First-principles data

Formula & System & Theory & Remark & Interatomic distance of the O–N bond [angstrom] & Highest harmonic wavenumber of the defect with the host atoms frozen [1/cm] & Bader charge q_Bader of that O [e] & Bader charge q_Bader of that N [e] \\
\hline
N_O defect in melt-quenched amorphous InGaZnO4 (quench rate: 3 K/ps) & charge +1, as N bonded to an O, with O bonded to Ga at 1.87 Å, In at 2.36 Å, and N bonded to Zn at 1.95 Å, In at 2.15 Å, In at 2.31 Å & r2SCAN & a learned potential made the glass & 1.547 & 736 & -0.92 & -0.86 \\
N on O's site in amorphous In-Ga-Zn oxide (In:Ga:Zn = 2:1:2) & charge +1, as N bonded to an O, with O bonded to Zn at 1.99 Å, In at 2.17 Å, and N bonded to Zn at 2.06 Å, In at 2.21 Å, In at 2.24 Å & r2SCAN & a learned potential made the glass & 1.526 & 739 & -0.89 & -0.85 \\
nitrogen incorporated in place of oxygen in an amorphous oxide of In, Ga and Zn in the atomic ratio 4:1:1 & charge +1, as N bonded to an O, with O bonded to In at 2.20 Å, In at 2.43 Å, and N bonded to In at 2.15 Å, In at 2.20 Å, In at 2.21 Å & r2SCAN & a learned potential made the glass & 1.473 & 802 & -0.86 & -0.83 \\
amorphous indium gallium oxide (2:1 In:Ga) with one O replaced by N & charge +1, as N bonded to an O, with O bonded to Ga at 1.91 Å, Ga at 2.11 Å, In at 2.44 Å, and N bonded to Ga at 1.96 Å, In at 2.19 Å, In at 2.27 Å & r2SCAN & a learned potential made the glass & 1.551 & 764 & -0.95 & -0.89 \\
nitrogen incorporated in place of oxygen in an amorphous oxide of In, Ga and Zn in the atomic ratio 1:4:1 & charge +1, as N bonded to an O, with O bonded to Ga at 1.85 Å, and N bonded to Ga at 1.88 Å, Ga at 1.94 Å, Ga at 2.01 Å & r2SCAN & a learned potential made the glass & 1.431 & 971 & -0.81 & -0.90 \\
nitrogen incorporated in place of oxygen in an amorphous oxide of In, Ga and Zn in the atomic ratio 1:2:1 & charge +1, as N bonded to an O, with O bonded to Ga at 1.83 Å, Zn at 2.04 Å, and N bonded to Zn at 1.92 Å, Ga at 1.96 Å, In at 2.35 Å & r2SCAN & a learned potential made the glass & 1.547 & 802 & -0.92 & -0.90 \\
amorphous indium zinc oxide (5:1 In:Zn) with one O replaced by N & charge +1, as N bonded to an O, with O bonded to Zn at 1.95 Å, In at 2.28 Å, and N bonded to In at 2.08 Å, In at 2.08 Å, In at 2.22 Å & r2SCAN & a learned potential made the glass & 1.543 & 803 & -0.89 & -0.92 \\
N on O's site in amorphous In2O3 & charge +1, as N bonded to an O, with O bonded to In at 2.32 Å, In at 2.33 Å, In at 2.41 Å, In at 2.57 Å, and N bonded to In at 2.13 Å, In at 2.19 Å, In at 2.23 Å & r2SCAN & a learned potential made the glass & 1.533 & 751 & -0.91 & -0.88 \\